First-principles data

We ran r²SCAN on Na4CuO3 [Cc, no. 9] and found that its m* of holes at 7° from the a-axis is 2.6 m0, its mh* (∥ b) is 10 m0 and its mh* (7° from c*) is 39 m0.
When UZr2Se6 [P-31m] is calculated with r2SCAN+rVV10, the hole effective mass in the ab plane is 0.79 m0 and the hole effective mass along [001] is 13 m0.
When monoclinic double perovskite Sr2YbNbO6 is calculated with r²SCAN, the mh* (∥ b) is 7.1 m0 and the mh* (7° from c*) is 45 m0.
We ran r²SCAN on Na2MoTe4O12 [C2/c, no. 15] and found that its mh* (5° from c*) is 1.5 m0, its m* of holes at 5° from the a-axis is 5.7 m0 and its mh* (∥ b) is 7.6 m0.
When Ag2In2SiS6 [Cc, no. 9] is calculated with r²SCAN, the mh* (∥ b) is 1.1 m0, the hole effective mass along [001] is 1.2 m0 and the effective hole mass mh along the reciprocal axis a* is 3.0 m0.
When CdIn2Br2Cl2 [C2/m, no. 12] is calculated with r2SCAN+rVV10, the m* of holes at 2° from the a-axis is 0.78 m0, the mh* (∥ b) is 1.4 m0 and the mh* (2° from c*) is 10 m0.
We ran r²SCAN on CsK2LaV2O8 [P21/m, no. 11] and found that its mh* (∥ b) is 7.8 m0, its m* of holes at 4° from the a-axis is 10 m0 and its mh* (4° from c*) is 27 m0.
When BaAlIO6 [P312, no. 149] is calculated with r²SCAN, the hole effective mass in the ab plane is 6.3 m0 and the hole effective mass along [001] is 4.4 m0.
When C14H21NO2S [P1] is calculated with r2SCAN+rVV10, the hole effective mass at 20° from the normal to the ac plane is 11 m0 and the mh at 13° to [001] is 31 m0.
When YCuMnTe3 [Cmcm, no. 63] is calculated with r2SCAN+rVV10, the hole effective mass along a is 0.21 m0, the hole effective mass along [001] is 1.2 m0 and the mh* (∥ b) is 17 m0.
When Cs2ThBr5Cl [I4mm, no. 107] is calculated with r2SCAN+rVV10, the hole effective mass in the ab plane is 1.4 m0 and the hole effective mass along [001] is 7.1 m0.
We ran r2SCAN+rVV10 on C6H4B2Cl6N2Se [C2/c, no. 15] and found that its mh at 4° to [001] is 3.2 m0, its mh* (4° from a*) is 19 m0 and its mh* (∥ b) is 23 m0.
We ran r2SCAN+U+rVV10 on Cs3K3MnCl8 [R-3m, no. 166] and found that its hole effective mass in the ab plane is 28 m0.
We ran r²SCAN on Na3Tb2DyS6 [C2/m, no. 12] and found that its mh* (∥ b) is 0.85 m0, its hole effective mass along a is 0.86 m0 and its effective mass of holes along c* is 2.2 m0.
When RbTl2Ga3F12 [R-3m, no. 166] is calculated with r²SCAN, the hole effective mass in the ab plane is 13 m0 and the hole effective mass along [001] is 38 m0.
We ran r²SCAN on LiCuF3 [Cc, no. 9] and found that its mh at 9° to [001] is 8.9 m0, its mh* (9° from a*) is 17 m0 and its mh* (∥ b) is 20 m0.
We ran r2SCAN+rVV10 on K3Ag3As2 [R-3m] and found that its hole effective mass in the ab plane is 0.74 m0 and its hole effective mass along [001] is 1.6 m0.
We ran r2SCAN+rVV10 on PbIBr [P3m1, no. 156] and found that its hole effective mass in the ab plane is 1.3 m0 and its hole effective mass along [001] is 1.0 m0.
We ran r2SCAN+rVV10 on RbSmSe2 [R-3m, no. 166] and found that its hole effective mass in the ab plane is 0.52 m0 and its hole effective mass along [001] is 3.2 m0.
When orthorhombic CuTa2O6 [Pmmm] is calculated with r²SCAN, the hole effective mass along [001] is 2.5 m0, the hole effective mass along a is 4.6 m0 and the mh* (∥ b) is 8.3 m0.
We ran r²SCAN on NbB5O10 [P21/c, no. 14] and found that its mh at 4° to [001] is 18 m0 and its mh* (∥ b) is 18 m0.
We ran r2SCAN+U on AmGe2VO7 [C2, no. 5] and found that its mh* (3° from c*) is 9.7 m0, its mh* (∥ b) is 13 m0 and its m* of holes at 3° from the a-axis is 14 m0.
We ran r2SCAN+rVV10 on NbBr3F6 [P-1, no. 2] and found that its m* of holes at 5° from the a-axis is 2.5 m0, its hole effective mass mh* at 20° to the [011] axis is 12 m0 and its hole effective mass mh* at 3° to the [01−1] axis is 31 m0.
When Ca3NBr3 [P21/m, no. 11] is calculated with r2SCAN+rVV10, the mh* (∥ b) is 14 m0 and the mh* (4° from a*) is 30 m0.
When In2RuI8 [C2/m] is calculated with r2SCAN+rVV10, the mh* (∥ b) is 3.0 m0, the mh at 4° to [001] is 5.1 m0 and the mh* (4° from a*) is 14 m0.
When Bi4Ru6O19 [P1] is calculated with r²SCAN, the hole effective mass at 16° from the normal to the ac plane is 5.2 m0, the hole effective mass mh* at 14° to the [1−11] axis is 8.6 m0 and the hole effective mass mh* at 10° to the [10−1] axis is 17 m0.
We ran r2SCAN+rVV10 on Tl4GeS4 [Cc, no. 9] and found that its mh* (7° from c*) is 1.1 m0, its mh* (∥ b) is 4.7 m0 and its m* of holes at 7° from the a-axis is 6.3 m0.
We ran r2SCAN+rVV10 on Cs2NiVS4 [C2/c, no. 15] and found that its mh* (∥ b) is 4.5 m0 and its mh* (13° from a*) is 30 m0.
We ran r²SCAN on La3SmN4 [P2/c] and found that its hole effective mass mh* at 4° to the [101] axis is 0.68 m0, its mh* (∥ b) is 0.70 m0 and its hole effective mass mh* at 4° to the [10−1] axis is 0.96 m0.
We ran r²SCAN on Cs2IF7 [C2/c, no. 15] and found that its mh* (∥ b) is 13 m0, its mh at 19° to [001] is 23 m0 and its mh* (19° from a*) is 35 m0.
We ran r²SCAN on Sr3YRhO6 [R-3c, no. 167] and found that its hole effective mass in the ab plane is 5.0 m0 and its hole effective mass along [001] is 6.2 m0.
When GaAsO4 [I-4] is calculated with r²SCAN, the hole effective mass in the ab plane is 7.2 m0 and the hole effective mass along [001] is 7.7 m0.